DFT-PBEsol gives Li3NbS2Se2 (space group Cmm2) (+1.6% biaxial strain in the (100) plane) a conduction-band effective mass of 1.74 mₑ.
DFT (LDA) gives VSb2S6 (space group R3) (remark: doubtful: it includes the strain energy of another functional's geometry) a formation energy of -0.4 eV atom⁻¹.